Calculated properties

We ran r²SCAN+rVV10 on lithium rhenate(VII) (LiReO$_4$) (R$\bar{3}$) and found that its formation enthalpy is -1.95 eV/atom. Experiment gives LiReO4 (phase not stated) a formation enthalpy of -1060.4 kJ/mol (298.15 K).
When CrTc$_2$O$_8$ (C2/m) is calculated with r²SCAN+rVV10, the formation enthalpy is -1.66 eV/atom.
We ran r²SCAN+rVV10 on BaThBr$_6$ (Pmma) and found that its formation enthalpy is -2.15 eV/atom.
When Pd2AgSn6 (Immm) is calculated with DFT (r2SCAN), the formation enthalpy is -0.17 eV/atom.
When HgB$_2$O$_3$ (P$\bar{1}$) is calculated with r²SCAN+rVV10, the formation enthalpy is -2.08 eV/atom.
When Rb$_2$Fe$_4$O$_9$ (R$\bar{3}$m) is calculated with DFT (r2SCAN), the formation enthalpy is -1.41 eV/atom.
When K3Fe2Br2Cl7 (C2) is calculated with r²SCAN+U+rVV10, the formation enthalpy is -1.51 eV/atom.
We ran DFT (r2SCAN) on Li$_2$AuF$_6$ (P4$_2$/mnm) and found that its formation enthalpy is -2.02 eV/atom.
When ZrSi3C4 (P3m1) is calculated with DFT (PBE), the formation enthalpy is -0.03 eV/atom.
When K$_2$Zr(BO$_3$)$_2$ (R$\bar{3}$m) is calculated with DFT (r2SCAN), the formation enthalpy is -2.85 eV/atom.
When MgTi$_2$V$_2$N$_5$ (Pm) is calculated with DFT (r2SCAN), the formation enthalpy is -1.51 eV/atom.
We ran DFT (PBE) on bismuth(I) bromide (BiBr) (C2/m) and found that its formation enthalpy is -0.49 eV/atom.
When RbMo3O6S2 (C2/m) is calculated with DFT (r2SCAN), the formation enthalpy is -1.78 eV/atom.
We ran HSEsol on Cs$_3$SbS$_3$ (P2$_1$3) and found that its formation enthalpy is -1.09 eV/atom.
When CaFeO$_2$ (I4$_1$/amd) is calculated with r²SCAN+U, the formation enthalpy is -2.36 eV/atom.
When UWO$_5$ (P222$_1$) is calculated with r²SCAN+U, the formation enthalpy is -2.82 eV/atom.
When Nb$_2$BS$_2$ (R$\bar{3}$m) is calculated with DFT (PBE), the formation enthalpy is -0.80 eV/atom.
When K2NbH6 (P-62m) is calculated with DFT (r2SCAN), the formation enthalpy is -0.23 eV/atom.
We ran r²SCAN+rVV10 on K$_2$Ag$_2$SiS$_4$ (Ibam) and found that its formation enthalpy is -0.85 eV/atom.
When Ba$_2$HfTcO$_6$ (P4/mmm) is calculated with DFT (r2SCAN), the formation enthalpy is -3.03 eV/atom.
We ran DFT (PBE) on KIr$_2$B$_2$ (I4/mmm) and found that its formation enthalpy is -0.26 eV/atom.
When Ti2RuOs3Ge2 (Cmmm) is calculated with DFT (r2SCAN), the formation enthalpy is -0.46 eV/atom.
When IrSi3As3 (R3c) is calculated with DFT (r2SCAN), the formation enthalpy is -0.27 eV/atom.
We ran DFT (r2SCAN) on Na3LiGe2O6 (P21) and found that its formation enthalpy is -1.98 eV/atom.
We ran DFT (PBE) on La2(CN2)3 (C2/m) and found that its formation enthalpy is -0.75 eV/atom. As measured, La2(CN2)3 (phase not stated) has a formation enthalpy of -229 kcal/mol (298 K).
When Rb$_2$MoCl$_4$ (P4/mmm) is calculated with r²SCAN+U+rVV10, the formation enthalpy is -1.75 eV/atom.
When Ti$_2$FeCoSb$_2$ (P$\bar{4}$m2) is calculated with DFT (PBE), the formation enthalpy is -0.50 eV/atom.
When La2Pt3 (P4/mbm) is calculated with DFT (r2SCAN), the formation enthalpy is -1.13 eV/atom.
When CaMn2SbN (Cmcm) is calculated with DFT (r2SCAN), the formation enthalpy is -0.68 eV/atom.
When OsIrB$_2$ (Pmm2) is calculated with DFT (r2SCAN), the formation enthalpy is -0.22 eV/atom.
We ran r²SCAN+U+rVV10 on Mn₂Mg₂AsBr₅ (R-3m, No. 166) and found that its formation enthalpy is -1.27 eV/atom.
We ran DFT (r2SCAN) on Zr$_3$Pt$_3$Sb$_4$ (I$\bar{4}$3d) and found that its formation enthalpy is -0.91 eV/atom.